Computed values

formula  symmetry  functional  atomic volume [Å3/atom]
Ga2 O6 Ru1  C2/m  r2SCAN meta-GGA  12.0
Cr2MnAs2  P42/nmc  r2SCAN+rVV10  16.6